Within HSE06 on r2SCAN geometries, an O atom (bonded to 2 In and 1 Ga at 1.90 to 2.10 Å) in amorphous In-Ga-Zn oxide (In:Ga:Zn = 2:1:3) (defect-free, quenched sample 6) (remark: such values missed their lab check; a learned potential made the glass) is found to have a quadrupole coupling C_Q of ¹⁷O of 5.40 MHz.

the metathesis reaction WO₂Cl₂ + BBr₃ → WO₂BrCl + BBr₂Cl in the gas phase was studied in ωB97M-V//ωB97X-D3(BJ) (remark: not checked against measurements), where its reaction enthalpy at 298 K equals -13.5 kJ/mol, its Gibbs energy of reaction at 100 °C and 1 bar equals -18.7 kJ/mol, its Gibbs energy of reaction at 200 °C and 1 bar equals -20.1 kJ/mol, its Gibbs energy of reaction at 300 °C and 1 bar equals -21.5 kJ/mol and its Gibbs energy of reaction at 400 °C and 1 bar equals -22.8 kJ/mol.

An O atom (bonded to 3 Ga at 1.85 to 1.94 Å) (the lower in coupling of 2 such) in non-crystalline In-Ga oxide of metal composition In:Ga = 1:5 (defect-free, melt-quenched sample 5) was studied in HSE06 on r2SCAN geometries (remark: such values missed their lab check; a learned potential made the glass), where its quadrupole coupling C_Q of ¹⁷O equals 5.03 MHz.

Within ωB97X-D3(BJ), gaseous CrCp(NH2)⁻ (sextet, anion of: amido(cyclopentadienyl)chromium) is found to have a zero-point energy of 2.857 eV.

Within r2SCAN ΔSCF on r2SCAN+rVV10 geometries, an S atom (bonded to H and C, and to Ge of the surface) of intact adsorbed BuSH on bare (100)-oriented germanium surface with asymmetric dimers in a primitive (2×2) pattern (coverage = 0.78/nm2) (remark: not checked against measurements) is found to have an initial-state part of the S 2p3/2 shift (relative to S bonded to H and C in gaseous BuSH) of 2.55 eV.

the gas-phase protolysis ScBr3 + HN(CH3)2 → Sc(N(CH3)2)Br2 + HBr was studied in collision-limit rate theory on ωB97M-V//ωB97X-D3(BJ) (remark: this method missed its lab check on rates; no saddle was found, and the real rate may be far lower; the pair may be trapped as a complex), where its log10 of an upper bound on the rate constant in cm³ molecule⁻¹ s⁻¹ (100 °C, high-pressure limit) equals -20.8, its log10 of an upper bound on the rate constant in cm³ molecule⁻¹ s⁻¹ (200 °C, high-pressure limit) equals -18.6, its log10 of an upper bound on the rate constant in cm³ molecule⁻¹ s⁻¹ (300 °C, high-pressure limit) equals -17.0 and its log10 of an upper bound on the rate constant in cm³ molecule⁻¹ s⁻¹ (400 °C, high-pressure limit) equals -16.0.

a parallel bilayer of CdI2-type ZnBr2 on PtSe2 in AbC CaB stacking (sites lettered from the bottom, anions in capitals, strained to a common lattice) was studied in r2SCAN+rVV10 (remark: not checked against measurements), where its energy relative to AbC AbC stacking equals 61.91 meV per unit cell, its interlayer spacing between the facing atomic planes equals 3.866 Å and its electrostatic potential step (vacuum above minus below) equals 82.1 mV.

Within DFT-LDA, monoclinic (P21/c) HfO2 with Ba on 6.25% of the cation sites and Ta on 12.5% of the cation sites (stress-free, one quasi-random Hf26Ta4Ba2O64 cell) (remark: not checked against measurements) is found to have a shortest edge of the pseudocubic cell of 5.100 Å, a middle edge of the pseudocubic cell of 5.162 Å and a longest edge of the pseudocubic cell of 5.231 Å.

A complex of H at an interstitial site and Nb at the Hf position in baddeleyite-type hafnium oxide (charge -1, spin 1/2, about C1 symmetry, nucleus: Nb with 1 H at 1.76 Å and 7 O at 2.08 to 2.32 Å, part of the defect and with the most spin) was studied in r2SCAN on HSE06 geometries (remark: transition-metal guests' couplings missed their lab check; the orbital term is left out, and may be large; in a test radical the isotropic part was over 25% off the all-electron value), where its axial ⁹³Nb hyperfine coupling b (A∥ = a + 2b) equals -88.1 MHz.

thermal ALD of ZrSi₂ on ZrSi₂(021) with Si termination (lattice axes c < a < b), ZrBr₄ then SiHCl₃ then H₂ (doses: 10 Pa for 2 s then 100 Pa for 10 s then 100 Pa for 10 s, with 5 s purges) was studied in a mean-field microkinetic model on rev-vdW-DF2 (worse than guessing on published processes) (remark: this model missed its lab check; some by-products' volatility is assumed; saturation is unsure, as dense layers rebuild the surface; etching; that may be false, as this functional puts deposition too far uphill), where its net Si growth per cycle (300 °C) equals -0.31 atoms/nm², its net Zr growth per cycle (300 °C) equals -0.15 atoms/nm², its net Si growth per cycle (400 °C) equals -2.3 atoms/nm² and its net Zr growth per cycle (400 °C) equals -1.2 atoms/nm².

An F atom (in F4W; bonded to W) of reacted WF6 (split into F4W (on Ta) and 2 × F (on Ta)) on clean Ta(110) (coverage = 0.81/nm2) was studied in PBEsol ΔSCF on r2SCAN+rVV10 geometries (remark: its lab check passed, but had no case like this; other products may be lower), where its core-level F 1s binding energy (from the Fermi level, calibrated to one measured line) equals 684.47 eV.

Within G0W0 from r2SCAN + r2SCAN relaxation energies, vanadium at the C position in silicon carbodiimide nitride (Si₂CN₄) [Aea2] (remark: not converged with the cell's size; less sure for a partly filled d or f shell; a charge may not be stable; the carriers may be the host's own; the host's gap may be too narrow; not checked against measurements) is found to have a transition level above valence band (+2/+1) of 0.04 eV.

antipolar orthorhombic (Pbca) Hf0.5Zr0.5O2 with La on 3.12% of the cation sites and H on 1.56% of the anion sites (stress-free, one quasi-random Zr16Hf15LaO63H cell) was studied in GGA-PBEsol (remark: not checked against measurements), where its energy relative to the polar Pca21 phase equals -10.1 meV per formula unit.

Within HSE, Si at the Al position in theta-alumina (Al site surrounded by 4 O atoms averaging 1.77 Å away, m_tot(q = +1) = 0 μB, m_tot(q = 0) = 1 μB) (remark: one charge is never the lowest (negative U); such energies were too low in their lab check) is found to have a vertical photoionization energy (electron release from charge 0) of 2.96 eV and a vertical emission energy if radiative (hole capture at charge 0) of 3.61 eV.

Within HSE, Pd at the Dy position in cubic dysprosium oxide (Wyckoff 8a site, 6-fold coordinated by O, mean neighbour distance 2.28 Å) (remark: less sure for a partly filled d or f shell; the host's gap may be too narrow) is found to have a transition level above valence band (+1/0) of 2.31 eV, a transition level below conduction band (+1/0) of 3.15 eV, a transition level above valence band (0/-1) of 2.58 eV, a transition level below conduction band (0/-1) of 2.88 eV, a transition level above valence band (-1/-2) of 3.90 eV and a transition level below conduction band (-1/-2) of 1.56 eV.

the first transition state in the aqueous cleavage of the Si-O bond of SiF3-OHf(OH)3 (a cluster model of a silicate of Hf) by water (3 further explicit waters, in pure water, associative path; at this point: Si-O forms and H transfer) was studied in ωB97M-V/SMD//B3LYP-D4, where its Si-O Wiberg bond order (bond to the leaving group) equals 0.86, its intrinsic atomic orbital charge on the central Si equals 2.04 e, its intrinsic atomic orbital charge on the leaving O equals -0.97 e and its Si-O Wiberg bond order (forming bond) equals 0.23.

Within TASK, a near-interface O interstitial at Al₂O₃ on Al₀.₂₅Ga₀.₇₅N(0001) (5.4 Å into the Al0.25Ga0.75N from interface 2, the N face, (000-1), of Al0.25Ga0.75N against Al2O3, bonded to 2 Al + 2 Ga at charge +2, bonded to 2 Al + 1 N at charge 0) (remark: one site in one model; shallow levels aren't counted; includes a wider rearrangement of the stack; the defect moves or rebonds away from this site) is found to have a stable charge with the Fermi level at the VBM of Al0.25Ga0.75N of 2 e and a stable charge with the Fermi level at the CBM of Al0.25Ga0.75N of 0.00 e.

O vacancy with added H near the amorphous HfO₂/amorphous Al₂O₃ interface (in the amorphous HfO₂, 0.9 Å away from interface 1) was studied in HSE (remark: one site in one model; its depth differs with its charge; not checked against measurements), where its binding energy (positive if bound) relative to interstitial H 5.8 Å into the amorphous HfO2 (Fermi level at the CBM of amorphous HfO2) equals 0.65 eV.

Within LAK on r2SCAN geometries, a Zn atom (bonded to 4 O; 3.65 Å from the defect) at interstitial H (charge -1; as H on metal; nearest metals Zn at 1.7 Å, Ga at 1.8 Å, Zn at 2.2 Å, Zn at 3.0 Å and Zn at 3.1 Å) in non-crystalline Ga-Zn oxide of metal composition Ga:Zn = 1:5 (remark: such values missed their lab check; a learned potential made the glass; usually not the lowest form at this charge) is found to have a quadrupole coupling C_Q of ⁶⁷Zn of 25.6 MHz.

Ge on Al's site in Al8SbAs7 [F-43m] (an ordered alloy, on the 16e site with 3 As + 1 Sb neighbours at a mean 2.49 Å) was studied in DD-RSH-CAM (remark: a further charge may be stable; this method missed its lab check), where its highest stable charge equals 1 e and its lowest stable charge equals 0.00 e.

Within r2SCAN+rVV10//rev-vdW-DF2, the reaction HI* → H* + I* on Si-terminated tetragonal MoSi₂(112) precovered with 6.5 I per nm² (slab area 1.24 × 10⁻¹⁴ cm² per cell) (remark: not checked against measurements; the surface itself rearranges; the layer rearranges into a lower form than its reference; the layer rearranges into a higher form than its reference, and a lower one may exist; the layer has a lower arrangement that the search missed) is found to have a reaction energy (each species adsorbed separately) of -0.66 eV.

An ordered monolayer of the alkene C13H24 (Si-H* + R-CH=CH2 → Si-CH2CH2R*, R = undec-10-enyl) on H-passivated Si(111) surface with one H per top-layer Si was studied in BEEF-vdW on rev-vdW-DF2 geometries (remark: not checked against measurements; a small difference, which magnifies errors), where its reaction energy per added molecule (on going from 3.13 to 3.91 per nm², negative if favourable) equals -2.0 eV and its reaction energy per added molecule (on going from 3.91 to 5.21 per nm², negative if favourable) equals 2.2 eV.

the gas-phase dissociative ionization e⁻ + BMe2(NC4H8) → BMe2⁺ + NC4H8 + 2 e⁻ (ligand: pyrrolidino) was studied in B2GP-PLYP-D3(BJ)//ωB97X-D3(BJ) (remark: not checked against measurements), where its thermochemical threshold energy at 0 K equals 11.28 eV.

substitutional P on the Ti site in amorphous TiSi (site-averaged) was studied in r²SCAN (remark: a learned potential made the glass), where its Bader charge of P equals -1.22 e, its Bader volume of P equals 19.9 Å³, its magnetic moment of P equals 0 μB and its distance from P to its nearest atom equals 2.38 Å.

Within optB88-vdW//rev-vdW-DF2, the SiH₄* → SiH₃* + H* step on Ni-terminated δ-Ni₂Si(100), indexed with b < a < c, at an Si precoverage of 13.4 nm⁻² (slab area 1.05 × 10⁻¹⁴ cm² per cell) (remark: the same calculation in rev-vdW-DF2 missed its lab check on clean surfaces' barriers; the surface itself rearranges; it binds differently on the clean surface) is found to have an energy of the transition state less that on the clean surface, both relative to the gas of 1.83 eV.

Within HSE, vanadium (V, which isn't a vacancy) on Si's site in Si2N2O [Cmc21] (charge -1, spin 1, about C1 symmetry, nucleus: Si with 1 O at 1.64 Å and 3 N at 1.67 to 1.74 Å, 3.0 Å from the atom with the most spin, mean of 2 alike) (remark: the isotropic part lacks core polarization) is found to have an isotropic ²⁹Si hyperfine coupling a of -12.0 MHz and an axial ²⁹Si hyperfine coupling b (A∥ = a + 2b) of -0.78 MHz.

the aqueous cleavage of the Cd-Te bond of Cd(OH)(H2O)2-TeH (a cluster model of CdTe) by HF (3 further explicit waters, etchant at 1 mol/L, a path on which the metal first binds the new group) was studied in ωB97M-V/SMD//B3LYP-D4 (remark: this method missed its lab check; a structure keeps a stray imaginary mode; includes the metal's uptake of water; the metal may hold too few waters), where its Gibbs energy of the reactant complex relative to the separated reactants (25 °C) equals -42.3 kJ/mol, its Gibbs energy of the first transition state relative to the separated reactants (Cd-F forms, 25 °C) equals -28.0 kJ/mol, its Gibbs energy of the intermediate relative to the separated reactants (with the bond whole and a new group other than water on the metal, 25 °C) equals -44.3 kJ/mol, its Gibbs energy of the second transition state relative to the separated reactants (Cd-O forms and Cd-Te breaks, 25 °C) equals 21.3 kJ/mol and its Gibbs energy of the product complex relative to the separated reactants (25 °C) equals 6.6 kJ/mol.

Within r²SCAN, a complex of a N vacancy and Fe at the Ga position in hexagonal gallium nitride (spin magnetic moments of 4 and 5 μB in charge states +2 and +1, respectively) (remark: such barriers missed their lab check, and real ones can be far lower) is found to have a classical capture barrier from the configuration-coordinate curves (electron capture at charge +2) of 0.51 eV and a classical capture barrier from the configuration-coordinate curves (hole capture at charge +1) of 0.13 eV.

an N dangling bond (backed by two Si and one Al) near the interface of Si₃N₄ on the polar faces of Al₀.₂₅Ga₀.₇₅N (1.2 Å into the amorphous Si3N4 from interface 1, the metal face, (0001), of Al0.25Ga0.75N against Si3N4, total charge 0, reaction: N-H → bare N + H on a nearby anion) was studied in RPBE + transition-state theory with a kT/h prefactor (remark: one path at one site in one model; not checked against measurements), where its log10 of the zero-point-corrected forward rate per second (at 125 °C) equals 8.2, its log10 of the zero-point-corrected forward rate per second (at 400 °C) equals 10.4, its log10 of the zero-point-corrected reverse rate per second (at 125 °C) equals 7.2 and its log10 of the zero-point-corrected reverse rate per second (at 400 °C) equals 9.7.

the decomposition of NO* to N* and O* on Si-terminated HfSi(210) (b < c < a) was studied in harmonic transition-state theory on r2SCAN+rVV10//rev-vdW-DF2 (remark: the same calculation in rev-vdW-DF2 missed its lab check on barriers), where its log10 of the forward rate constant in s⁻¹ (200 °C) equals 6.8, its log10 of the forward rate constant in s⁻¹ (300 °C) equals 8.0, its log10 of the forward rate constant in s⁻¹ (400 °C) equals 8.8 and its log10 of the backward rate constant in s⁻¹ (300 °C, per site at unit coverages) equals -21.1.

Within harmonic transition-state theory on rev-vdW-DF2, MoO₂I₂* dissociation to MoOI₂* + O* on CO/Mo(110) with 10.7 CO species/nm² (slab area 1.12 × 10⁻¹⁴ cm² per cell) (remark: this method missed its lab check on clean surfaces' barriers; the saddle has no imaginary mode on a rigid slab; may be too fast, as any rise to the separated fragments isn't counted) is found to have a log10 of the reaction probability per collision from the gas (300 °C, if the layer doesn't block it) of 0.0.

A complex of Hf at the Ga position and Be at the Ga position in monoclinic gallium oxide (charge 0, at a 6-fold site of Ga and a 4-fold site of Ga, C1 symmetry, atom: the defect's Be, with 4 O as neighbours) was studied in PBEsol at r2SCAN's lattice, where its single-atom (Einstein) wavenumber (stiffest axis, with all other atoms held) equals 688 cm-1.